DFT results

Q: What does r2SCAN+U give for tetragonal CrNbO4 (chromium niobate) (space group I4_1md)?
A: The Nb–O nearest-neighbor distance is 1.91 Å and the Cr–O nearest-neighbor distance is 1.97 Å.

Q: What does r²SCAN give for BaAuSn3 (space group I4mm)?
A: The Au–Sn nearest-neighbor distance is 2.73 Å and the Ba–Sn nearest-neighbor distance is 3.75 Å.

Task: estimate the r2SCAN+U result for monoclinic CeCl2F (space group C2/c).
Answer: Ce–F nearest-neighbor distance 2.27 Å and Ce–Cl nearest-neighbor distance 2.93 Å

Q: What does r2SCAN+rVV10 give for orthorhombic BaCaTe3Zn (space group Cmcm)?
A: The Zn–Te nearest-neighbor distance is 2.64 Å, the Ca–Te nearest-neighbor distance is 3.11 Å and the Ba–Te nearest-neighbor distance is 3.51 Å.